First-principles data

Compound, Space group, System, Method, Remark, Result
"hydroxylated monoclinic HfO2(001), with 7.6 bridging OH per nm², then modified (added HF: 5.7 per nm²)", -, "recoil ejection of HfF from the surface, HfF given 13.02 eV along the outward surface normal as one unit, bound by 5 Hf-O and 1 Hf-F bonds, Hf 1.93 Å beneath the top atom, 1.06 nm² cell, T = 0 K, one MD run, leaving fragment counted as the kicked atoms and any ligands that stayed on them, without those that detached", r2SCAN molecular dynamics, "may be off, as the trajectory didn't conserve energy well", rise of the leaving fragment at t = 14.8 fs 0.51 angstrom; rise of the leaving fragment at t = 31.3 fs 1.02 angstrom; rise of the leaving fragment at t = 50.8 fs 1.53 angstrom; rise of the leaving fragment at t = 73.3 fs 2.02 angstrom; rise of the leaving fragment at t = 103.3 fs 2.50 angstrom; rise of the leaving fragment at t = 148.3 fs 3.01 angstrom
an O vacancy with added NH near the interface of monoclinic HfO2(001) on amorphous SiO2, -, 0.2 Å into the monoclinic HfO2 from interface 1, HSE06, one site in one model, total spin moment in charge state 0 0.00 Bohr magnetons
"initially bare bixbyite Y2O3(111), after replacing 9.3 O per nm² by S", -, "reaction O(surface) + H2S(g) → S(surface) + H2O(g), 1.94 nm² cell", r2SCAN+rVV10, "not checked against measurements; a rebuilt layer, which a real surface needn't reach", average reaction energy from zero to this coverage 0.17 eV; mean reaction energy between 6.2 nm⁻² and this coverage 0.36 eV
the reaction SiHCl3* → SiHCl2* + Cl* on Si-terminated IrSi(011) (axes b < a < c) precovered with 19.1 Ir per nm², -, 1.57 nm² cell, optB88-vdW//rev-vdW-DF2, the same calculation in rev-vdW-DF2 missed its lab check on clean surfaces' barriers; the surface itself rearranges; the saddle is mainly another motion than the bond's breaking, transition-state energy referenced to the vapor-phase reactant -0.46 eV
tetragonal Nb4N3, "I4/mmm, no. 139", "H diffusing interstitially, over-barrier hopping only, along the fastest axis, (001) in-plane", RPBE + harmonic transition-state theory on rescaled r2SCAN geometries and vibrations, not checked against measurements; a lower path may have been missed, "log10 diffusivity (m²/s, T = 100 °C) -49.7; log10 diffusivity (m²/s, T = 400 °C) -29.7; log10 diffusivity (m²/s, T = 800 °C) -20.4; effective activation energy of diffusivity, −k_B d(ln D)/d(1/T), at 400 °C 3.31 eV; log10 D_0 (D_0 in m²/s, T = 400 °C) -4.9"
one Zn atom on free-standing monolayer 1H-WSe2 with a vacancy of one W and three of its Se neighbours (cut from the upper face), -, -, r2SCAN+rVV10, this method missed its lab check, "E_b at the lowest-energy site, relative to the free atom (positive = bound) 1.80 eV; energy of the transition state for crossing the sheet, with the free atom as zero -1.46 eV; adsorption energy at the most stable site relative to bulk Zn, negative if more stable than the bulk -0.12 eV; energy at the through-sheet saddle point with respect to bulk zinc 0.23 eV; ΔE at the most stable site, relative to an adatom on the defect-free sheet -1.62 eV; energy relative to an adatom on the pristine sheet at the transition state for passing through -1.28 eV"
reaction Hf(NH2)Cp2Cl* → HfCp2Cl* + NH2* on Hf/N-terminated HfN(100), -, -, RPBE//rev-vdW-DF2, -, E_a from the adsorbed reactant 0.89 eV
Si0.75Ge0.25(110)/SiO2 heterostructure with the Si0.75Ge0.25 epitaxially strained to Si, -, Si atom (bonded to 1 O at 1.87 Å and 3 Si at 2.34 to 2.38 Å; 2.5 Å from the defect's centre; 0.8 Å into the Si0.75Ge0.25 from the interface) at interstitial H (charge +1; 1.2 Å into the amorphous SiO2 from the interface) in a stack, HSE06 ΔSCF, atoms' shifts narrowly missed their lab check; one small model of the interface; the frozen core made Si's shifts 12% too large in test molecules, Si 2p core-level shift (CLS) referenced to the same atom in the defect-free cell 0.84 eV
amorphous In-Ga oxide (In:Ga = 1:2), -, "O atom (neighbours Ga at 1.87 Å (which has 4 O), Ga at 1.88 Å (4 O), Ga at 1.91 Å (4 O)), defect-free, quenched sample 5", r2SCAN ΔSCF, not checked against measurements; a learned potential made the glass, ΔBE(O 1s) relative to the O mean in the defect-free film 0.63 eV
zinc blende AlN with Sr on 4.17% of the cation sites and Si on 4.17% of the cation sites, -, "stress-free, one quasi-random Al44Sr2Si2N48 cell", LDA, not checked against measurements, energy above the wurtzite phase 62.5 meV per formula unit
gas-phase formation of AlH2F and HF from AlHF2 and H2 by protonolysis, -, -, ωB97X-D3(BJ), -, reacting Al-F bond length in reactant 1 1.65 angstrom; Al–F Mayer bond order in the first reactant (reacting bond) 1.11; Hirshfeld charge q_Al in reactant 1 0.72 e; second-reactant H-H bond length for the bond that reacts 0.76 angstrom; H–H Mayer BO (reacting bond of reactant 2) 1.00
excess Y atom in non-crystalline Ti35Al15N50, -, "seeded in the largest open-volume sites and relaxed, site-averaged", r2SCAN, a learned potential made the glass, q_Bader(Y) at the lowest-barrier saddle point 1.92 e; atoms-in-molecules (AIM) volume of Y at the saddle of the easiest diffusion jump 13.5 Å3; local moment on the Y atom at the top of the lowest migration barrier 0 Bohr magnetons; nearest-neighbour distance of Y at the saddle point of the lowest-barrier hop 2.19 angstrom